formula  case  theory  remark  atomic binding energy to the surface, referenced to the atom in vacuum (positive if bound) [eV]
a single Pd adatom on Si(111), with one CH3 on each top Si atom  unreacted with the surface  DFT (PBEsol)  the same calculation in r2SCAN+rVV10 missed its lab check; may include a change of the surface itself; an atom lies within the surface; a lower structure may have been missed  3.95